B4NPAs2 (#25) by GFN1-xTB (tight binding) -> frequency of the lowest Γ-point optical mode (negative values denote imaginary frequencies) -309.8 cm^-1
Fe3Co2Ni (Cmmm), -0.5% uniaxial strain along [010] by PBE -> net magnetization 2.0 Bohr magnetons per atom
LiCuCl2 (R-3m), at 9 GPa by r2SCAN -> atomic volume 14 Å³ per atom
Al3As2Sb (Imm2), +1% biaxial strain in the (001) plane by PBEsol (remark: without LO-TO splitting) -> highest optical phonon frequency at Γ 346 cm^-1
TbCd2Ga (#225) by MACE-MPA-0 (machine-learned potential) -> atomic volume 23 Å³ per atom
NiAg (P-6m2) by PET-OMat-S (machine-learned potential) -> bulk modulus K 130 GPa
WMoS2Se2 (#156), +2% axial strain in the [11-20] direction by LDA (remark: doubtful) -> m_e* 0.54 m_0
CdZnO2 (#8), +0.5% axial strain in the [010] direction by PBE -> longest O bond length in the first coordination shell 2.225 Å, average Poisson strain -0.182 %
Ge4SSe2Te (#6), biaxially strained by +2.25% in the (001) plane, cell otherwise fixed by HSE06 -> calculated E_g (direct) 1.270 eV
LiC (#71), biaxially strained by +3% in the (010) plane, cell otherwise fixed by PBEsol -> m_e* 0.62 m_0
TiSi (#65), under 5 GPa by PBEsol (remark: without LO-TO splitting) -> highest optical phonon frequency at Γ 385 cm^-1
Ga2Al2GeO8 (#12) by MACE-MPA-0+D3(BJ) (machine-learned potential) -> atomic volume 11 Å³ per atom
Sn2GeSiO8 (#35) by LDA (remark: doubtful: it includes the strain energy of another functional's geometry) -> enthalpy of formation -2.2 eV/atom
NbCoAl (#38), -0.5% axial strain in the [010] direction by PBEsol -> cell length a 7.879 Å, b-axis length 4.952 Å, unit-cell edge length c 8.385 Å, ρ 7.261 g/cm³, nearest-neighbor distance averaged over all atoms 2.483 Å, smallest first-neighbour distance of niobium 2.683 Å
CsBaVF7 (Cmcm) by PBE+U -> cell length a 7.430 Å, b-axis length 11.66 Å, unit-cell edge length c 9.015 Å
CaSe2 (#139) by PBE (remark: doubtful: the gap is so narrow that the bands may be inverted) -> m_e* 0.32 m_0